crystal  space group  system  method  result
ordered Cd0.8Zn0.2S0.8Se0.2  Imm2  -  r2SCAN meta-GGA  calculated electronic band gap 1.46 eV
ordered In0.5Ga0.5P0.5Sb0.5  Cm  Pb substituting for In (Pb_In) (next to 1 P and 3 Sb), 1/9 substitution  DFT (PBEsol)  calculated occupied-unoccupied gap 0.000 eV
Au1 Cu1 La2  Pmn21  (1 1 0) surface, 7.9 Å thick layer  DFT (PBEsol)  density of electronic states g(E) within roughly 0.2 eV on either side of the Fermi level 0.960 states/eV per atom
Ag1 Mg6 Rh1  I4/mmm  (1 0 0) surface, 4.6 Å thick layer  PET-OMat-S (machine-learned potential)  surface energy 0.82 J m-2